[r²SCAN-D4//ωB97X-D3(BJ)] unimolecular decomposition of SiCl₃(OH)(g) to SiCl₂(OH)(g) and Cl(g) (remark: not checked against measurements): bond dissociation energy D_0 = 4.66 eV
[PBE0-D3(BJ)//ωB97X-D3(BJ)] gas-phase dissociation SiMeF → SiF + CH3 (remark: not checked against measurements): bond dissociation energy D_0 = 3.13 eV
[B2GP-PLYP-D3(BJ)//ωB97X-D3(BJ)] unimolecular decomposition of BHF(g) to BF(g) and H(g) (remark: not checked against measurements): bond dissociation energy D_0 = 2.12 eV
[r²SCAN-D4//ωB97X-D3(BJ)] the gas-phase dissociation SiCl3(OSiMe3) → SiCl3 + OSiMe3 (remark: not checked against measurements): bond dissociation energy D_0 = 5.54 eV
[r²SCAN-D4//ωB97X-D3(BJ)] unimolecular decomposition of LaCl₃(PH₃)(g) to LaCl₂(PH₃)(g) and Cl(g) (remark: not checked against measurements): bond dissociation energy D_0 = 5.34 eV
[ωB97M-V//ωB97X-D3(BJ)] Co(O₂CH)₂ → Co(O₂CH) + O₂CH (gas phase) (remark: not checked against measurements): bond dissociation energy D_0 = 4.85 eV
[B2GP-PLYP-D3(BJ)//ωB97X-D3(BJ)] unimolecular decomposition of IrOF(g) to IrF(g) and O(g) (remark: not checked against measurements; includes a large, rough spin-orbit shift): bond dissociation energy D_0 = 6.16 eV
[PBE0-D3(BJ)//ωB97X-D3(BJ)] the gas-phase dissociation MoCl5(NMe3) → MoCl4(NMe3) + Cl (remark: not checked against measurements): bond dissociation energy D_0 = 1.58 eV
[r²SCAN-D4//ωB97X-D3(BJ)] gas-phase dissociation RuMeF3 → RuMeF2 + F (remark: not checked against measurements; a ground state's spin is unsure): bond dissociation energy D_0 = 3.56 eV
[r²SCAN-D4//ωB97X-D3(BJ)] unimolecular decomposition of WH₂Cl₂(g) to WHCl₂(g) and H(g) (remark: not checked against measurements): bond dissociation energy D_0 = 2.97 eV
[B2GP-PLYP-D3(BJ)//ωB97X-D3(BJ)] gas-phase dissociation Mg(NEt2)(OH) → Mg(OH) + NEt2 (remark: not checked against measurements): bond dissociation energy D_0 = 2.99 eV
[CCSD(T)//ωB97X-D3(BJ)] gas-phase dissociation AlH3(PMe3) → AlH3 + PMe3 (remark: not checked against measurements): bond dissociation energy D_0 = 1.09 eV
[r²SCAN-D4//ωB97X-D3(BJ)] gas-phase dissociation ZnMe → Zn + CH3 (remark: not checked against measurements): bond dissociation energy D_0 = 0.70 eV
[PBE0-D3(BJ)//ωB97X-D3(BJ)] loss of one Mo atom from Mo(PF₃) to give PF₃ in the gas phase (remark: not checked against measurements; a ground state's spin is unsure): bond dissociation energy D_0 = 0.18 eV
[ωB97M-V//ωB97X-D3(BJ)] gas-phase dissociation Cu(CNMe) → Cu + CNMe, CNMe: methyl isocyanide (remark: not checked against measurements): bond dissociation energy D_0 = 0.66 eV
[r²SCAN-D4//ωB97X-D3(BJ)] unimolecular decomposition of SnOBr₂(g) to SnBr₂(g) and O(g) (remark: not checked against measurements): bond dissociation energy D_0 = 2.55 eV